crystal & symmetry & case & theory & remark & result \\
\hline
gas-phase dissociation InH2(tBu) → InH(tBu) + H & - & - & CCSD(T)//ωB97X-D3(BJ) & not checked against measurements & ΔE$_{diss}$(0 K) 2.95 eV \\
bare (0001)-oriented ruthenium surface & - & F atom (bonded to C) of intact adsorbed CF, 0.99 nm⁻² coverage & PBEsol ΔSCF on r2SCAN+rVV10 geometries & its lab check passed, but had no case like this & F 1s core-level binding energy relative to E$_{F}$ (calibrated against one experimental peak) 685.47 eV \\
InGaZnO$_{4}$ in the amorphous state & - & O atom (bonded to 1 In, 1 Ga and 2 Zn; 3.28 Å from the defect) at an O vacancy (charge +2; the missing O was bonded to 1 Ga and 2 Zn; nearest metals Zn at 2.6 Å, Zn at 2.8 Å, Zn at 2.9 Å, Ga at 2.9 Å and Ga at 3.5 Å) & r2SCAN meta-GGA & not checked against measurements; a learned potential made the glass; without the cell's charged background, about 0.2 eV higher per unit of positive charge; with the core hole its sign may differ & initial-state oxygen 1s core-electron binding energy minus its mean value in the film without defects 0.66 eV; initial-state oxygen 1s core-electron binding energy minus that of the same atom without the defect 0.12 eV \\
cubic copper & #225 & Cu$_{\mathrm{i}}$, Cu-Cu split interstitial at an Cu site, axis close to ⟨100⟩ & r2SCAN meta-GGA & - & relaxation volume in a 108-site supercell 21.7 Å^3; ΔS$_{f}$^vib (vibrational formation entropy) 10.2 k_B; Bader charge on the interstitial Cu atom -0.12 e \\
diamond cubic Si & Fd-3m & Sb on Si's site next to a vacancy of Si, charge 0, spin 1/2, about Cs symmetry, nucleus: Si with 4 Si at 2.36 Å, 5.92 Å from the atom with the most spin & DD-PBE0 on HSE06 geometries & the ground state is unsure; the isotropic part lacks core polarization & ²⁹Si isotropic hyperfine coupling constant -11.4 MHz; ²⁹Si anisotropic hyperfine parameter b (with A∥ = a + 2b) -2.06 MHz \\
In-terminated InAs(001) capped with Al$_{2}$O$_{3}$ & - & O atom (bonded to 2 Al at 1.72 to 1.74 Å with an angle of 126°; 5.6 Å into the amorphous Al2O3 from the interface) in a stack & r2SCAN ΔSCF on HSE06 geometries & atoms' shifts narrowly missed their lab check; one small model of the interface & O 1s core-level shift with respect to the mean binding energy in the a-Al$_{2}$O$_{3}$ interior -1.02 eV \\
SiH$_{3}$CH$_{2}$CHCH$_{2}$* on Si-terminated PtSi(011) (setting with b < a < c) & - & - & r2SCAN+rVV10//rev-vdW-DF2 & the same calculation in rev-vdW-DF2 missed its lab check on binding energies & Gibbs free energy change on adsorption (harmonic) at 200 °C and 10 Pa -0.62 eV; Gibbs free energy change on adsorption (harmonic) at 300 °C and 10 Pa -0.33 eV; Gibbs free energy change on adsorption (harmonic) at 400 °C and 10 Pa -0.05 eV \\
V_O near the nitrided SiO$_{2}$/polar-face 4H-SiC interface & - & SiO$_{2}$/Si-face 4H-SiC(0001) after nitridation, within the amorphous SiO$_{2}$ layer 3.0 Å from interface 1, bonded neighbors of the site: 2 Si & HSE06 hybrid DFT & one site in one model & net spin magnetic moment in charge state 0 0.00 μ_B; shortest distance between Si atoms on opposite sides of the vacancy, charge state 0 2.32 Å \\
amorphous ternary oxide containing indium and gallium in a mole ratio of 1 to 5 & - & Ga atom (neighbours O at 1.81, 1.84 and 1.87 Å; nearest metal Ga at 2.80 Å; 1.69 Å from the defect) with the most spin in its sphere at an O vacancy (charge +1; the missing O was bonded to 3 Ga; nearest metals Ga at 1.7 Å, Ga at 1.9 Å, Ga at 2.3 Å, In at 3.5 Å and Ga at 3.7 Å) & HSE06 on r2SCAN geometries & a learned potential made the glass; this form is never the stable one in HSE06 & s-channel spin population in the atom's projector augmented-wave sphere 0.066 electrons; p-projected spin density integrated over the atomic PAW sphere 0.100 electrons; d-projected spin population within the atomic PAW sphere 0.017 electrons \\
Ta_3 cluster on H-terminated 4H-SiC(0001) (one H per top-layer Si atom) & - & minimum-energy geometry found, adsorbate–surface reaction allowed & r2SCAN+rVV10 & this method missed its lab check; it reacts with the surface, and a lower structure may well be missing & E$_{b}$/n relative to isolated adatoms (positive = attractive) 1.89 eV; per-atom energy with the bulk metal as zero 2.66 eV; average binding energy per atom of the supported cluster, free-atom reference (positive = bound) 5.64 eV \\
In-Ga-Zn oxide (amorphous, 2:1:1 metal atomic ratio) & - & O atom (neighbours In at 2.07 Å (which has 5 O), In at 2.11 Å (5 O), In at 2.18 Å (6 O)), melt-quench model no. 1, without defects, 1 eV smearing, energy calibration from the experimental ZnO peak position & r2SCAN with half a core hole & not checked against measurements; a learned potential made the glass & O K-edge absorption cross section at the 1st of 3 peaks 1.01 Mb; X-ray absorption cross-section σ at the 2nd of 3 O K-edge peaks 0.82 Mb; σ$_{peak}$ (O K-edge XAS, peak 3 of 3) 0.88 Mb \\
dissociation of adsorbed CHNH$_{2}$ into adsorbed NH$_{2}$ and CH on the Si-terminated TaSi$_{2}$(10$\bar{1}$2) surface & - & - & rev-vdW-DF2 & not checked against measurements; the surface itself rearranges & Δ$_{r}$E for separately adsorbed species -1.30 eV \\
HfAl$_{2}$O$_{5}$ in the amorphous state & - & reaction Al-O + H2O → Al-OH + H-O of one molecule with one Al-O bond, for one 1.71 Å Al–O bond chosen for a low-energy transition state, attacked Al bonded to 4 O, leaving O bonded to 2 Al and 1 Hf at 123° and 128° to that bond & PBE0-D3(BJ) on r2SCAN+rVV10 geometries & the same calculation in r2SCAN+rVV10 missed its lab check on reaction energies; a learned potential made the glass; other bonds change too; the search is unsure in glasses with a metal; the attacked bond doesn't fully break & energy of reaction from the separated gas molecule and glass, negative when energetically favored 0.03 eV \\
the reaction Co(EtCp)* → Co* + (EtCp)* on Al/Co-terminated CoAl(110) & - & - & harmonic transition-state theory on r2SCAN+rVV10//rev-vdW-DF2 & the same calculation in rev-vdW-DF2 missed its lab check on barriers; the energy of spin polarization is rev-vdW-DF2's; the program warned about an electronic state; may be too high, as its change with spin is borrowed; DFT didn't follow the whole path; the slab's lower magnetic state isn't used & log10 of the reverse rate coefficient in s⁻¹ per surface site at 300 °C, for unit coverages of the reacting species 6.8 \\
3R-stacked bilayer WSe$_{2}$ (AbA BcB) & - & planes listed from the bottom, A/B/C for anions, doped via symmetric top and back gates, Fermi-Dirac smearing of 300 K, coordinates frozen, lower vacuum potential subtracted from upper, both extrapolated to halfway between the outermost atoms & rev-vdW-DF2 with spin-orbit coupling & the same calculation in r2SCAN+rVV10 missed its lab check & electrostatic potential jump at a sheet electron density of 3×10¹³ cm⁻² -19.5 mV \\
indium vacancy with 3 incorporated hydrogen atoms near the interface of amorphous Al$_{2}$O$_{3}$ on amorphous In$_{3}$GaZn$_{2}$O$_{8}$ & - & in the amorphous In$_{3}$GaZn$_{2}$O$_{8}$, 2.3 Å away from interface 1 & HSE06 hybrid DFT & one site in one model; the glass itself may hold the carrier; this method missed its lab check & E(+4/+3) − E$_{V}$, with E$_{V}$ of amorphous In$_{3}$GaZn$_{2}$O$_{8}$ 0.48 eV; E(+3/+2) − E$_{V}$, with E$_{V}$ of amorphous In$_{3}$GaZn$_{2}$O$_{8}$ 0.91 eV \\